First-principles data

zinc-blende ZnO / RPBE (remark: doubtful: it includes the strain energy of another functional's geometry) / energy of formation -1.30 eV/atom; vs observed: ZnO (wurtzite, P63mc): formation enthalpy = -83.17 kcal/mol, or -1.803 eV/atom